At the B3LYP-D4/C-PCM level, the third intermediate in the aqueous cleavage of the Si-O bond of SiF3-OAl(OH)3⁻ (a cluster model of a silicate of Al) by HF with H3O⁺ (3 further explicit waters, etchant at 1 mol/L, its parts already together, associative path; at this point: adduct) shows a distance between the central Si and the leaving O of 1.805 angstrom.
At the r2SCAN on HSE06 geometries level, bismuth on the silicon site in Si2N2O (No. 36) (charge 0, spin 1/2, about C1 symmetry, nucleus: N with 2 Si at 1.68 Å and 1 Bi at 2.11 Å, 3.95 Å from the atom with the most spin) (remark: in a test radical the isotropic part was over 25% off the all-electron value) shows a ¹⁴N Fermi contact hyperfine constant of 47.3 MHz and a dipolar hyperfine coupling T of ¹⁴N (A∥ = A_iso + 2T) of 12.6 MHz.
At the PBEsol on r2SCAN geometries level, interstitial magnesium in TaC (No. 225) (remark: not checked against measurements) shows a Mg defect formation energy (reference: elemental bulk Mg) of 9.96 eV.
At the LAK on r2SCAN geometries level, an In atom (bonded to 5 O and 1 H; to 5 O without the defect; 2.07 Å from the defect) at interstitial H (charge -1; as H on metal; nearest metals Zn at 1.7 Å, In at 2.1 Å, In at 3.0 Å, Zn at 3.3 Å and In at 3.9 Å) in amorphous In-Zn mixed oxide with a molar In-to-Zn ratio of 2:1 (remark: such values missed their lab check, which had only other elements; a learned potential made the glass; usually not the lowest form at this charge) shows a ¹¹⁵In NQCC (C_Q) of 111 MHz.